Calculated properties

## Ti2AlN (P63/mmc), neutral H interstitial, 32-atom cell
PBE results
largest shift of a host atom: 0.083 Å